Computed values

SrAg2Hg (001) (space group Cmcm), 15.1-Å-thick slab; DFT-PBE; average nearest-neighbor distance: 2.963 Å; slab thickness between the outermost nuclei: 13.81 Å; minimum atomic pair distance r_min: 2.763 Å
oP10-FeB4 (010), 5.3-Å-thick slab; DFT-PBE (remark: doubtful); average nearest-neighbor distance: 1.733 Å; slab thickness between the outermost nuclei: 4.651 Å; minimum atomic pair distance r_min: 1.616 Å
Hf3CN2 (001) (space group Immm), 4.8-Å-thick slab; DFT-r2SCAN; average nearest-neighbor distance: 2.220 Å; slab thickness between the outermost nuclei: 3.080 Å; minimum atomic pair distance r_min: 2.209 Å
SnPb3O4 (space group I4mm), sheet, 2 layers; rVV10; average nearest-neighbor distance: 2.294 Å; thickness between the outermost atoms: 7.579 Å; average spacing between neighboring layers: 5.105 Å